Simulation summary

We ran DFT-r2SCAN on an O atom (bonded to 2 Ga and 1 Zn; 2.56 Å from the defect) at interstitial H (charge -1; as H on metal; nearest metals Ga at 1.5 Å, Ga at 2.8 Å, Zn at 3.0 Å, Ga at 3.1 Å and Zn at 3.7 Å) in amorphous InGaZnO4 of low density (5.24 g/cm³) (remark: not checked against measurements; a learned potential made the glass; usually not the lowest form at this charge; without the cell's charged background, about 0.2 eV higher per unit of positive charge; with the core hole its sign may differ) and found that its initial-state chemical shift of the O 1s binding energy from its mean in the defect-free film is -0.24 eV and its initial-state contribution to the O 1s binding energy shift, referenced to the same atom with no defect present is -0.28 eV.